* transformation of surface-bound Mo(NH3)Cl3 into surface-bound Mo(HCl)(NH2)Cl2 on the Mo/N-terminated (001) facet of β-phase Mo2N: harmonic transition-state theory on rev-vdW-DF2 (remark: this method missed its lab check on barriers; the surface itself rearranges; the barrier may be far too high, as the path may not begin at the reactant's lowest pose; only an estimate, as no saddle converged) log10 of the forward rate coefficient in s⁻¹ at 200 °C -2.7, log10 of the forward rate coefficient in s⁻¹ at 300 °C 0.1, log10 of the forward rate coefficient in s⁻¹ at 400 °C 2.1, log10(k_rev/s⁻¹) at 300 °C 10.0
* the reaction NH2NH* → NH2N* + H* on Rh(211): harmonic transition-state theory on rev-vdW-DF2 (remark: this method missed its lab check on barriers) log10 of the forward rate coefficient in s⁻¹ at 200 °C 4.9, log10 of the forward rate coefficient in s⁻¹ at 300 °C 6.7, log10 of the forward rate coefficient in s⁻¹ at 400 °C 8.0, log10(k_rev/s⁻¹) at 300 °C, per site at unit coverages 3.9
* SiHOH* dissociation into OH* and SiH* on Ru(10-15): harmonic transition-state theory on rev-vdW-DF2 (remark: this method missed its lab check on barriers; the barrier may be far too high, as the path may not begin at the reactant's lowest pose) log10 of the forward rate coefficient in s⁻¹ at 200 °C 4.4, log10 of the forward rate coefficient in s⁻¹ at 300 °C 5.8, log10 of the forward rate coefficient in s⁻¹ at 400 °C 6.7, log10(k_rev/s⁻¹) at 300 °C, per site at unit coverages -0.3
* reaction Al(EtCp)Cl2* → Al(EtCp)Cl* + Cl* on Al-terminated RuAl(100): harmonic transition-state theory on rev-vdW-DF2 (remark: this method missed its lab check on barriers; the saddle has no imaginary mode on a rigid slab) log10 of the forward rate coefficient in s⁻¹ at 200 °C 9.0, log10 of the forward rate coefficient in s⁻¹ at 300 °C 9.8, log10 of the forward rate coefficient in s⁻¹ at 400 °C 10.4, log10(k_rev/s⁻¹) at 300 °C, per site at unit coverages 12.1, log10 of the reactive sticking coefficient at 300 °C 0.0
* H2(ads) → 2 H(ads) on mixed-terminated (Al/Ni) NiAl(110): harmonic transition-state theory on optB88-vdW//rev-vdW-DF2 (remark: the same calculation in rev-vdW-DF2 missed its lab check on barriers; DFT didn't follow the whole path) log10 of the forward rate coefficient in s⁻¹ at 200 °C 7.5, log10 of the forward rate coefficient in s⁻¹ at 300 °C 8.0, log10 of the forward rate coefficient in s⁻¹ at 400 °C 8.3, log10(k_rev/s⁻¹) at 300 °C, per site at unit coverages 7.0, log10 of the reactive sticking coefficient at 300 °C -3.6
* surface reaction Ta(CH3)(NH)Cl2(ads) + H(ads) → Ta(NH)Cl2(ads) + CH4(ads) on N-terminated ε-TaN(10-11): harmonic transition-state theory on optB88-vdW//rev-vdW-DF2 (remark: the same calculation in rev-vdW-DF2 missed its lab check on barriers; the barrier may be far too high, as the path may not begin at the reactant's lowest pose) log10 of the forward rate constant in site⁻¹ s⁻¹ at 200 °C and unit coverages -3.5, log10 of the forward rate constant in site⁻¹ s⁻¹ at 300 °C and unit coverages -0.6, log10 of the forward rate constant in site⁻¹ s⁻¹ at 400 °C and unit coverages 1.4, log10(k_rev/s⁻¹) at 300 °C, per site at unit coverages 1.0
* bond-breaking step that turns adsorbed CH3CH into adsorbed CH3C plus hydrogen adatom on Al/Rh-terminated RhAl(110): harmonic transition-state theory on r²SCAN+rVV10//rev-vdW-DF2 (remark: the same calculation in rev-vdW-DF2 missed its lab check on barriers) log10 of the forward rate coefficient in s⁻¹ at 200 °C 7.9, log10 of the forward rate coefficient in s⁻¹ at 300 °C 8.9, log10 of the forward rate coefficient in s⁻¹ at 400 °C 9.5, log10(k_rev/s⁻¹) at 300 °C, per site at unit coverages 4.8
* decomposition of surface-bound CH2C(C)O to surface-bound CHC(C)O and hydrogen adatom on Mo(111): harmonic transition-state theory on optB88-vdW//rev-vdW-DF2 (remark: the same calculation in rev-vdW-DF2 missed its lab check on barriers) log10 of the forward rate coefficient in s⁻¹ at 200 °C 3.2, log10 of the forward rate coefficient in s⁻¹ at 300 °C 4.9, log10 of the forward rate coefficient in s⁻¹ at 400 °C 6.1, log10(k_rev/s⁻¹) at 300 °C, per site at unit coverages 3.4
* the reaction AlH(N(CH3)3)* → AlH* + N(CH3)3* on Co(0001): harmonic transition-state theory on rev-vdW-DF2 (remark: this method missed its lab check on barriers) log10 of the forward rate coefficient in s⁻¹ at 200 °C 4.9, log10 of the forward rate coefficient in s⁻¹ at 300 °C 6.4, log10 of the forward rate coefficient in s⁻¹ at 400 °C 7.5, log10(k_rev/s⁻¹) at 300 °C, per site at unit coverages 8.7
* Mo(CO)5(ads) → Mo(CO)4(ads) + CO(ads) on hexagonal MoSi2(10-11) (Si termination): harmonic transition-state theory on r²SCAN+rVV10//rev-vdW-DF2 (remark: the same calculation in rev-vdW-DF2 missed its lab check on barriers; the surface itself rearranges) log10 of the forward rate coefficient in s⁻¹ at 200 °C 8.5, log10 of the forward rate coefficient in s⁻¹ at 300 °C 9.3, log10 of the forward rate coefficient in s⁻¹ at 400 °C 9.9
* CCHCHC* dissociation to 2 CHC* on the Si termination of NbSi2(10-12): harmonic transition-state theory on RPBE//rev-vdW-DF2 log10 of the forward rate coefficient in s⁻¹ at 200 °C -3.0, log10 of the forward rate coefficient in s⁻¹ at 300 °C -0.1, log10 of the forward rate coefficient in s⁻¹ at 400 °C 1.9, log10(k_rev/s⁻¹) at 300 °C, per site at unit coverages -1.6
* reaction SiH2Cl2* → SiH2Cl* + Cl* on Si-terminated ZrSi2(021) (axes c < a < b): harmonic transition-state theory on rev-vdW-DF2 (remark: this method missed its lab check on barriers; DFT didn't follow the whole path) log10 of the forward rate coefficient in s⁻¹ at 200 °C 10.3, log10 of the forward rate coefficient in s⁻¹ at 300 °C 10.6, log10 of the forward rate coefficient in s⁻¹ at 400 °C 10.9, log10(k_rev/s⁻¹) at 300 °C, per site at unit coverages -2.4, log10 of the reactive sticking coefficient at 300 °C -1.8